DFT results

AlAsInP (P3m1, trigonal), neutral Al vacancy defect, supercell size: 36 atoms, reference: pure elements / MACE-MPA-0+D3(BJ) (machine-learned potential) / defect formation energy 3.12 eV
Hf2PS2Cl (Pm), sheet, 2 layers / PBE+D3(BJ) (remark: doubtful) / CBM depth below vacuum 5.21 eV
CoNiSi2(010) slab (Pmn21, orthorhombic), 10.3 Å thick / PBEsol / E_surf 2.93 J m-2
N4NbTiZr2(010) slab (C2/m, monoclinic), 7.9 Å thick / r²SCAN / workfunction 2.88 eV